Calculated properties

Q: What does r²SCAN give for the Mg-Ir-Sn compound Mg₂IrSn [P6₃/mmc]?
A: The elastic shear modulus is 49 GPa and the Young's modulus (Y) is 127 GPa.

Q: What does r²SCAN give for Co₃Ge₂Mn₂PV [Amm2]?
A: The elastic shear modulus is 78 GPa and the Young's modulus (Y) is 201 GPa.

Task: estimate the r²SCAN result for F₄Nb₂O [Im3̄m].
Answer: elastic shear modulus 37 GPa and Young's modulus (Y) 101 GPa

Q: What does r²SCAN give for zinc tantalum niobium oxide (ZnTaNbO₆) [P1]?
A: The elastic shear modulus is 35 GPa and the Young's modulus (Y) is 94 GPa.

Task: estimate the r2SCAN+U result for TlMnAuO5 [Pbam].
Answer: elastic shear modulus 26 GPa and Young's modulus (Y) 72 GPa

Task: estimate the PBEsol result for As₄SeTa₅ [P6̄m2].
Answer: elastic shear modulus 112 GPa and Young's modulus (Y) 280 GPa

Q: What does r2SCAN+rVV10 give for Ge₄NdO₁₂Sr₃ [Im3̄m]?
A: The elastic shear modulus is 123 GPa and the Young's modulus (Y) is 304 GPa.

Task: estimate the r²SCAN result for WTcSiP [Pmm2].
Answer: elastic shear modulus 132 GPa and Young's modulus (Y) 333 GPa

Task: estimate the r2SCAN+U result for CeCu₃O₁₀Pb₂PrSr₂ [Cm].
Answer: elastic shear modulus 46 GPa and Young's modulus (Y) 121 GPa

Q: What does r²SCAN give for omeiite (As₂Os) [Pnnm]?
A: The elastic shear modulus is 134 GPa and the Young's modulus (Y) is 322 GPa.

Task: estimate the r2SCAN+U result for yttrium nickel indium oxide (YNi₂InO₇) [P4₁22].
Answer: elastic shear modulus 115 GPa and Young's modulus (Y) 292 GPa

Task: estimate the r²SCAN result for the Hf-Ta-Pt compound HfTaPt₄ [Amm2].
Answer: elastic shear modulus 80 GPa and Young's modulus (Y) 215 GPa

Q: What does r2SCAN+U give for cesium cobalt manganese oxide (CsCoMn₂O₆) [C2/m]?
A: The elastic shear modulus is 33 GPa and the Young's modulus (Y) is 86 GPa.

Q: What does r²SCAN give for perovskite KO₃Ta?
A: The elastic shear modulus is 135 GPa and the Young's modulus (Y) is 334 GPa.
In experiments on it, the shear modulus is 124 GPa and the Young's modulus is 316 GPa.

Q: What does r2SCAN+rVV10 give for aluminum tin germanide (AlSn₂Ge₂) [I4̄]?
A: The elastic shear modulus is 15 GPa and the Young's modulus (Y) is 42 GPa.

Task: estimate the r²SCAN result for Li2Zr3N4 [P-3m1].
Answer: elastic shear modulus 117 GPa and Young's modulus (Y) 287 GPa